crystal & case & functional & remark & result \\
\hline
H_i near the SiO2/4H-SiC(11-20) interface & d = 4.3 Å from interface 1 into a-SiO2, bonding: 1 O (q = +1), 1 Si (q = -1) & TASK & one site in one model; not converged with the cell's size; the same calculation in HSE06 missed its lab check & (+1/-1) charge transition level above the VBM of 4H-SiC 2.04 eV \\
interstitial C near the interface of Al2O3 on 4H-SiC(0001) & 4.0 Å into the amorphous Al2O3 from interface 2, the C face, (000-1), of 4H-SiC against Al2O3, bonded to 1 Al + 2 O at charge +2, bonded to 5 Al at charge -4 & HISS & one site in one model; includes a wider rearrangement of the stack; not converged with the cell's size; the same calculation in HSE06 missed its lab check & (+2/0) charge transition level above the VBM of 4H-SiC 1.18 eV \\